Calculated properties

## M-gadolinium tantalate
vdW-DF2 results
largest single-site spin moment (m_max): 6.759 μ_B

## Gd3O6Y (#148)
DFT (PBEsol) results
largest single-site spin moment (m_max): 6.846 μ_B

## Sn3O4 (P21/c), Ta substituting for Sn (3-fold site), 1 in 12
r²SCAN+rVV10 results
remark: doubtful: differences from other cells or methods may come from unequal k-meshes, smearings or other settings
largest single-site spin moment (m_max): 0.226 μ_B

## Cr3N2 (#167), neutral Cr monovacancy (VCr), 40 atoms/cell
DFT (r2SCAN) results
remark: doubtful
largest single-site spin moment (m_max): 2.269 μ_B

## Fe2K6O5 (#8)
HLE16 results
largest single-site spin moment (m_max): 3.454 μ_B

## Ba2BrF2I (#99), Te at the Br position (TeBr), 1 out of 4
DFT (r2SCAN) results
remark: doubtful: two programs disagree under PBEsol
largest single-site spin moment (m_max): 0.717 μ_B

## β-nickel pyrophosphate(110), film thickness 9.9 Å
DFT (r2SCAN) results
remark: not the ground state
largest single-site spin moment (m_max): 1.733 μ_B

## AcMnOTe2 (C2/m)
sX-LDA results
remark: not the ground state
largest single-site spin moment (m_max): 4.653 μ_B

## Ni2O6SnZr (#146)
DFT (r2SCAN) results
remark: not the ground state
largest single-site spin moment (m_max): 1.676 μ_B

## elpasolite-type F6FeK2Li (#225)
LDA+U results
largest single-site spin moment (m_max): 4.274 μ_B

## Ge2Ni2Sm(100) (#139), film thickness 4.1 Å
DFT (PBEsol) results
remark: doubtful: the result may have an error that comes from the set-up or the analysis
largest single-site spin moment (m_max): 5.561 μ_B

## CoIn2 (Fddd), (100) surface, 6.4 Å film
DFT (r2SCAN) results
largest single-site spin moment (m_max): 1.755 μ_B

## MoO4Zr(100) (#65), film thickness 10.0 Å
HISS results
largest single-site spin moment (m_max): 1.580 μ_B

## aluminum niobate (#216), P at the O position (PO), 1 out of 16
DFT (PBEsol) results
remark: doubtful: differences from other cells or methods may come from unequal k-meshes, smearings or other settings
largest single-site spin moment (m_max): 0.453 μ_B

## Cl6PuRb2 (#164)
PBEsol+U results
largest single-site spin moment (m_max): 4.005 μ_B

## PTeU (#139)
HSEsol results
largest single-site spin moment (m_max): 1.933 μ_B
experimental value: ordered moment = 1.4 μB (UGeTe type, for U)

## LaMnO6Sb(11-20) (#149), film thickness 5.1 Å
DFT (r2SCAN) results
largest single-site spin moment (m_max): 2.409 μ_B

## AgF6Ti (#2)
DFT (r2SCAN) results
largest single-site spin moment (m_max): 0.647 μ_B

## LaCoO3 (Pnma), (100) surface, 8.0 Å film
hybrid DFT (HSE06) results
largest single-site spin moment (m_max): 1.897 μ_B

## Cd4MnS5 (#82)
DFT (LDA) results
largest single-site spin moment (m_max): 4.608 μ_B

## Fe2CoNi (R3m), (11-20) surface, 6.2 Å film
DFT (PBEsol) results
largest single-site spin moment (m_max): 2.938 μ_B

## Ca3CrN3(001) (#63), film thickness 5.0 Å
DFT (PBEsol) results
largest single-site spin moment (m_max): 0.234 μ_B

## Cl4FIn2V (#123)
hybrid DFT (HSE06) results
largest single-site spin moment (m_max): 1.961 μ_B

## YMoW3Cu3O12 (R-3)
DFT (r2SCAN) results
remark: doubtful: differences from other cells or methods may come from unequal k-meshes, smearings or other settings
largest single-site spin moment (m_max): 1.565 μ_B